DFT results

[r²SCAN + spin-orbit coupling] inverse perovskite SnSr3O (remark: The undoped crystal's own electrons and holes change the coefficient by 10 μV/K or more up to 10¹⁹ per cm³ at 300 K, up to 10¹⁹ at 600 K and up to 10²⁰ at 900 K, and the second set's often at heavier doping and lower temperature too. Those values hang on the gap, and on giving electrons and holes the same relaxation time. r2SCAN usually makes a gap too narrow. HSE06 gives these bands no gap): undoped carriers of each sign (300 K) = 1.6e+18 per cm³, undoped carriers of each sign (600 K) = 7.2e+18 per cm³, undoped carriers of each sign (900 K) = 1.8e+19 per cm³
[r²SCAN + spin-orbit coupling] orthorhombic PbO, free holes: highest power factor over relaxation time (300 K) = 21 ×10¹⁰ W/(m K² s), highest power factor over relaxation time (600 K) = 41 ×10¹⁰ W/(m K² s), highest power factor over relaxation time (900 K) = 54 ×10¹⁰ W/(m K² s)